Simulation summary

We ran r²SCAN on tetragonal ordered Zr0.75Ti0.25O2 (I-42m) and found that its degree of elongation of the equilibrium particle shape is 1, its flatness of the equilibrium crystal habit is 1.14, its relative area of the most exposed facet family in the Wulff construction is 48 %, its surface energy weighted by Wulff facet area fractions is 1.39 J m-2, its energy of formation for a particle 5 nanometres in size is -3.494 eV atom⁻¹ and its equilibrium morphology sphericity is 0.94.
When orthorhombic Er4BTe3 (Cmmm) is calculated with r2SCAN+rVV10, the degree of elongation of the equilibrium particle shape is 1.03, the flatness of the equilibrium crystal habit is 1.026, the relative area of the most exposed facet family in the Wulff construction is 66 %, the surface energy weighted by Wulff facet area fractions is 0.73 J m-2, the energy of formation for a particle 5 nanometres in size is -1.108 eV atom⁻¹ and the equilibrium morphology sphericity is 0.82.
We ran r²SCAN on CaMoO3 (Pnma) and found that its degree of elongation of the equilibrium particle shape is 1, its flatness of the equilibrium crystal habit is 1.05, its relative area of the most exposed facet family in the Wulff construction is 23 %, its surface energy weighted by Wulff facet area fractions is 1.40 J m-2, its energy of formation for a particle 5 nanometres in size is -2.484 eV atom⁻¹ and its equilibrium morphology sphericity is 0.96.
We ran r²SCAN on Ruddlesden–Popper Sr3Ti2O7 (I4/mmm) and found that its degree of elongation of the equilibrium particle shape is 1, its flatness of the equilibrium crystal habit is 1.33, its relative area of the most exposed facet family in the Wulff construction is 40 %, its surface energy weighted by Wulff facet area fractions is 0.966 J m-2, its energy of formation for a particle 5 nanometres in size is -3.288 eV atom⁻¹ and its equilibrium morphology sphericity is 0.88.
When orthorhombic yttrium chromite (Pnma) is calculated with r²SCAN, the degree of elongation of the equilibrium particle shape is 1.01, the flatness of the equilibrium crystal habit is 1.04, the surface energy weighted by Wulff facet area fractions is 1.74 J m-2 and the energy of formation for a particle 5 nanometres in size is -3.056 eV atom⁻¹.
We ran r²SCAN on ZrIr (Cmcm) and found that its degree of elongation of the equilibrium particle shape is 1.07, its flatness of the equilibrium crystal habit is 1.04, its relative area of the most exposed facet family in the Wulff construction is 34 %, its surface energy weighted by Wulff facet area fractions is 1.905 J m-2, its energy of formation for a particle 5 nanometres in size is -0.696 eV atom⁻¹ and its equilibrium morphology sphericity is 0.94.
We ran r²SCAN on monoclinic ZrTi5C6 (C2/m) and found that its degree of elongation of the equilibrium particle shape is 1, its flatness of the equilibrium crystal habit is 1, its relative area of the most exposed facet family in the Wulff construction is 67 %, its surface energy weighted by Wulff facet area fractions is 1.724 J m-2, its energy of formation for a particle 5 nanometres in size is -0.768 eV atom⁻¹ and its equilibrium morphology sphericity is 0.81.
When tetragonal Ba4Zr3TiO12 (P4/mmm) is calculated with r2SCAN+rVV10, the degree of elongation of the equilibrium particle shape is 1, the flatness of the equilibrium crystal habit is 1.036, the surface energy weighted by Wulff facet area fractions is 1.39 J m-2, the energy of formation for a particle 5 nanometres in size is -3.444 eV atom⁻¹ and the equilibrium morphology sphericity is 0.89.
When Sm3Ga4 (Immm) is calculated with r²SCAN, the degree of elongation of the equilibrium particle shape is 1, the flatness of the equilibrium crystal habit is 1.457, the surface energy weighted by Wulff facet area fractions is 1.00 J m-2, the energy of formation for a particle 5 nanometres in size is -0.562 eV atom⁻¹ and the equilibrium morphology sphericity is 0.89.
When FeB-type thorium monosilicide is calculated with r2SCAN+rVV10, the degree of elongation of the equilibrium particle shape is 1.12, the flatness of the equilibrium crystal habit is 1.05, the relative area of the most exposed facet family in the Wulff construction is 20 %, the surface energy weighted by Wulff facet area fractions is 1.452 J m-2, the energy of formation for a particle 5 nanometres in size is -0.450 eV atom⁻¹ and the equilibrium morphology sphericity is 0.95.
We ran r²SCAN on cubic MnPd7 (Fm-3m) and found that its degree of elongation of the equilibrium particle shape is 1, its flatness of the equilibrium crystal habit is 1, its relative area of the most exposed facet family in the Wulff construction is 55 %, its surface energy weighted by Wulff facet area fractions is 1.64 J m-2, its energy of formation for a particle 5 nanometres in size is -0.005 eV atom⁻¹ and its equilibrium morphology sphericity is 0.95.
When orthorhombic CrNi5 (Cmmm) is calculated with r2SCAN+rVV10, the degree of elongation of the equilibrium particle shape is 1.01, the flatness of the equilibrium crystal habit is 1, the surface energy weighted by Wulff facet area fractions is 2.73 J m-2, the energy of formation for a particle 5 nanometres in size is 0.261 eV atom⁻¹ and the equilibrium morphology sphericity is 0.94.
We ran r²SCAN on Ti2NbO6 (P-31m) and found that its degree of elongation of the equilibrium particle shape is 1, its flatness of the equilibrium crystal habit is 1.199, its surface energy weighted by Wulff facet area fractions is 0.94 J m-2, its energy of formation for a particle 5 nanometres in size is -3.021 eV atom⁻¹ and its equilibrium morphology sphericity is 0.95.
We ran r²SCAN on tetragonal Ta5Mo4 (I4/mmm) and found that its degree of elongation of the equilibrium particle shape is 1.01, its flatness of the equilibrium crystal habit is 1, its surface energy weighted by Wulff facet area fractions is 2.94 J m-2, its energy of formation for a particle 5 nanometres in size is 0.224 eV atom⁻¹ and its equilibrium morphology sphericity is 0.95.
When Ba4Zn (I4/mmm) is calculated with r2SCAN+rVV10, the degree of elongation of the equilibrium particle shape is 1, the flatness of the equilibrium crystal habit is 1.14, the relative area of the most exposed facet family in the Wulff construction is 36 %, the surface energy weighted by Wulff facet area fractions is 0.41 J m-2, the energy of formation for a particle 5 nanometres in size is 0.091 eV atom⁻¹ and the equilibrium morphology sphericity is 0.93.
When ScNbC2 (R-3m) is calculated with r²SCAN, the degree of elongation of the equilibrium particle shape is 1.01, the flatness of the equilibrium crystal habit is 1, the relative area of the most exposed facet family in the Wulff construction is 100 %, the surface energy weighted by Wulff facet area fractions is 1.53 J m-2, the energy of formation for a particle 5 nanometres in size is -0.580 eV atom⁻¹ and the equilibrium morphology sphericity is 0.81.
When V5Mn6Ga (Immm) is calculated with r²SCAN, the degree of elongation of the equilibrium particle shape is 1.02, the flatness of the equilibrium crystal habit is 1.02, the surface energy weighted by Wulff facet area fractions is 2.06 J m-2, the energy of formation for a particle 5 nanometres in size is -0.040 eV atom⁻¹ and the equilibrium morphology sphericity is 0.95.
We ran r²SCAN on L10 MnPd and found that its degree of elongation of the equilibrium particle shape is 1.05, its flatness of the equilibrium crystal habit is 1, its surface energy weighted by Wulff facet area fractions is 1.659 J m-2, its energy of formation for a particle 5 nanometres in size is -0.347 eV atom⁻¹ and its equilibrium morphology sphericity is 0.93.
When trigonal CaZn2As2 (P-3m1) is calculated with r2SCAN+rVV10, the degree of elongation of the equilibrium particle shape is 1, the flatness of the equilibrium crystal habit is 1.03, the relative area of the most exposed facet family in the Wulff construction is 84 %, the surface energy weighted by Wulff facet area fractions is 0.63 J m-2, the energy of formation for a particle 5 nanometres in size is -0.687 eV atom⁻¹ and the equilibrium morphology sphericity is 0.84.
When hexagonal Sc6RhTe2 (P-62m) is calculated with r²SCAN, the degree of elongation of the equilibrium particle shape is 1.51, the flatness of the equilibrium crystal habit is 1, the relative area of the most exposed facet family in the Wulff construction is 62 %, the surface energy weighted by Wulff facet area fractions is 0.91 J m-2, the energy of formation for a particle 5 nanometres in size is -0.704 eV atom⁻¹ and the equilibrium morphology sphericity is 0.91.
We ran r²SCAN on orthorhombic BaNpO4 (Pbcm) and found that its degree of elongation of the equilibrium particle shape is 1.1, its flatness of the equilibrium crystal habit is 1.01, its relative area of the most exposed facet family in the Wulff construction is 40 %, its surface energy weighted by Wulff facet area fractions is 0.82 J m-2, its energy of formation for a particle 5 nanometres in size is -3.179 eV atom⁻¹ and its equilibrium morphology sphericity is 0.91.
We ran r²SCAN on orthorhombic Sc2TiPt3 (Immm) and found that its degree of elongation of the equilibrium particle shape is 1.13, its flatness of the equilibrium crystal habit is 1.097, its relative area of the most exposed facet family in the Wulff construction is 38 %, its surface energy weighted by Wulff facet area fractions is 1.55 J m-2, its energy of formation for a particle 5 nanometres in size is -1.004 eV atom⁻¹ and its equilibrium morphology sphericity is 0.92.
We ran r²SCAN on orthorhombic ZrRhZn (Cmcm) and found that its degree of elongation of the equilibrium particle shape is 1.07, its flatness of the equilibrium crystal habit is 1.115, its relative area of the most exposed facet family in the Wulff construction is 28 %, its surface energy weighted by Wulff facet area fractions is 1.78 J m-2, its energy of formation for a particle 5 nanometres in size is -0.500 eV atom⁻¹ and its equilibrium morphology sphericity is 0.95.
When monoclinic strontium gallate (P21/c) is calculated with r²SCAN (remark: with most of the surface rearranged), the degree of elongation of the equilibrium particle shape is 1.06, the flatness of the equilibrium crystal habit is 1.15, the relative area of the most exposed facet family in the Wulff construction is 20 %, the surface energy weighted by Wulff facet area fractions is 1.23 J m-2, the energy of formation for a particle 5 nanometres in size is -2.321 eV atom⁻¹ and the equilibrium morphology sphericity is 0.95.
When hexagonal YHf2B6 (P6/mmm) is calculated with r²SCAN, the degree of elongation of the equilibrium particle shape is 1.07, the flatness of the equilibrium crystal habit is 1, the surface energy weighted by Wulff facet area fractions is 2.688 J m-2, the energy of formation for a particle 5 nanometres in size is -0.671 eV atom⁻¹ and the equilibrium morphology sphericity is 0.94.
We ran r²SCAN on orthorhombic In3GeO6 (Cmc21) and found that its degree of elongation of the equilibrium particle shape is 1.03, its flatness of the equilibrium crystal habit is 1.04, its relative area of the most exposed facet family in the Wulff construction is 55 %, its surface energy weighted by Wulff facet area fractions is 0.461 J m-2, its energy of formation for a particle 5 nanometres in size is -1.621 eV atom⁻¹ and its equilibrium morphology sphericity is 0.92.
When Sn2SbTe4 (C2/m) is calculated with r2SCAN+rVV10, the degree of elongation of the equilibrium particle shape is 1.13, the flatness of the equilibrium crystal habit is 1.277, the relative area of the most exposed facet family in the Wulff construction is 25 %, the surface energy weighted by Wulff facet area fractions is 0.29 J m-2, the energy of formation for a particle 5 nanometres in size is -0.079 eV atom⁻¹ and the equilibrium morphology sphericity is 0.91.
When orthorhombic Sc5AsS4 (Immm) is calculated with r²SCAN, the degree of elongation of the equilibrium particle shape is 1.02, the flatness of the equilibrium crystal habit is 1, the surface energy weighted by Wulff facet area fractions is 0.647 J m-2, the energy of formation for a particle 5 nanometres in size is -1.903 eV atom⁻¹ and the equilibrium morphology sphericity is 0.81.
We ran r²SCAN on kotoite (magnesium orthoborate) and found that its degree of elongation of the equilibrium particle shape is 1.1, its flatness of the equilibrium crystal habit is 1.25, its relative area of the most exposed facet family in the Wulff construction is 43 %, its surface energy weighted by Wulff facet area fractions is 1.083 J m-2, its energy of formation for a particle 5 nanometres in size is -2.801 eV atom⁻¹ and its equilibrium morphology sphericity is 0.91.
We ran r²SCAN on cubic Pd7Cu (Fm-3m) and found that its degree of elongation of the equilibrium particle shape is 1, its flatness of the equilibrium crystal habit is 1, its relative area of the most exposed facet family in the Wulff construction is 53.9 %, its surface energy weighted by Wulff facet area fractions is 1.64 J m-2, its energy of formation for a particle 5 nanometres in size is 0.159 eV atom⁻¹ and its equilibrium morphology sphericity is 0.94.
When triclinic Mg2In6Sn (P-1) is calculated with r2SCAN+rVV10, the degree of elongation of the equilibrium particle shape is 1.07, the flatness of the equilibrium crystal habit is 1.036, the relative area of the most exposed facet family in the Wulff construction is 20 %, the surface energy weighted by Wulff facet area fractions is 0.59 J m-2, the energy of formation for a particle 5 nanometres in size is 0.069 eV atom⁻¹ and the equilibrium morphology sphericity is 0.93.
We ran r2SCAN+rVV10 on hexagonal Ba4Mg3Al5 (P63/mmc) (remark: with most of the surface rearranged) and found that its degree of elongation of the equilibrium particle shape is 1.02, its flatness of the equilibrium crystal habit is 1, its relative area of the most exposed facet family in the Wulff construction is 22 %, its surface energy weighted by Wulff facet area fractions is 0.71 J m-2, its energy of formation for a particle 5 nanometres in size is -0.052 eV atom⁻¹ and its equilibrium morphology sphericity is 0.98.